| Formula | Symmetry | Functional | E(VB) − E(VB−1) [eV] |
|---|---|---|---|
| AgCu3S2 | Ibam | r²SCAN | 0.42 |
| C7H12NO5P | P-1, triclinic | r2SCAN+rVV10 | 0.04 |
| Sr2H2IBr | P4mm | r2SCAN+rVV10 | 0.55 |
| BaLaAgTe2S | Cmcm | r2SCAN+rVV10 | 0.00 |
| ordered Ba1.5Sr1.5SbN | P6_3/mmc, hexagonal | r2SCAN+rVV10 | 0.14 |
| LaCsO2 | R-3m, rhombohedral | r²SCAN | 0.00 |
| CsPSeS2 | Immm, orthorhombic | r2SCAN+rVV10 | 0.00 |
| NbNaRb2S4 | P-1, triclinic | r2SCAN+rVV10 | 0.18 |
| AgLaBaS3 | C2/m, monoclinic | r2SCAN+rVV10 | 0.28 |
| Ti2ZnCaO6 | C2/c, monoclinic | r²SCAN | 0.17 |
| CuLaCaTeS2 | Cmcm, orthorhombic | r2SCAN+rVV10 | 0.06 |
| AlCdSbSe | R3m, rhombohedral | r2SCAN+rVV10 | 0.00 |